Computed values

BiCoO(AsO4) (P-1), at T = 300 K
functional: r2SCAN+U
lattice thermal conductivity within one 100 nm grain (a): 2.3 W/(m K)
lattice thermal conductivity within one 100 nm grain (b): 2.1 W/(m K)
lattice thermal conductivity within one 100 nm grain (c): 2.5 W/(m K)